Simulation summary

tetragonal MgZnSi2P4 (#82)
functional: r2SCAN
calculated band gap volume deformation potential: 2.52 eV
pressure coefficient of the energy gap (dE_g/dp): -29.2 meV per GPa
calculated hydrostatic deformation potential of the lowest direct gap (dE_g^dir/dlnV): 2.52 eV